| crystal | symmetry | system | theory | remark | density of states within about 0.2 eV of the Fermi level [states/eV per atom] |
|---|---|---|---|---|---|
| Ti2WMoC4 (titanium tungsten molybdenum carbide) | R3m | (11-20) facet, 6.1 Å film | HSE06 hybrid DFT | - | 0.198 |
| HfTi2Ga2 | P4/mbm | (100) surface, 3.6 Å film | DFT (PBEsol) | - | 1.355 |
| Ir-Ni-Sn compound IrNiSn4 | P4/mmm | (101) facet, 3.6 Å film | BEEF-vdW | doubtful | 0.725 |
| Mg-Hf-Ti compound Mg2Hf2Ti | I4/mmm | (110) facet, 8.5 Å film | mBEEF | - | 1.027 |
| (10-10)-oriented Ti2CSb surface | P6_3/mmc | 11.1 Å film | DFT (PBEsol) | doubtful: the cell isn't fully relaxed | 0.831 |
| ZrPt2Si2 (zirconium platinum silicide) | P4/nmm | (100) facet, 5.8 Å film | r²SCAN+SOC | - | 0.592 |
| HfTaGe | P4/nmm | (001) surface, 22.2 Å film | DFT (PBEsol) | - | 0.766 |
| Ni-Al compound Ni7Al3 | C2/m | (010) facet, 7.3 Å film | r2SCAN meta-GGA | - | 0.796 |